Computed values

HSE predicts that a pair made of a hafnium substitutional on zirconium and an yttrium substitutional on zirconium in monoclinic ZrO₂ (space group No. 14) (charge +1, spin 1, about C1 symmetry, nucleus: Y with 7 O at 2.17 to 2.37 Å, part of the defect, 2.37 Å from the atom with the most spin) (remark: the isotropic part lacks core polarization) has an isotropic ⁸⁹Y hyperfine coupling a of 2.59 MHz and an axial ⁸⁹Y hyperfine coupling b (A∥ = a + 2b) of -0.22 MHz.
HSE gives an yttrium substitutional on zirconium in ZrHfO₄ (space group No. 7) (polar orthorhombic phase, Hf and Zr in alternate (001) planes, charge +1, spin 1, about C1 symmetry, nucleus: Y with 8 O at 2.14 to 3.04 Å, part of the defect, 2.38 Å from the atom with the most spin) (remark: a lower, rearranged state exists; the isotropic part lacks core polarization) an isotropic ⁸⁹Y hyperfine coupling a of 2.31 MHz and an axial ⁸⁹Y hyperfine coupling b (A∥ = a + 2b) of -0.33 MHz.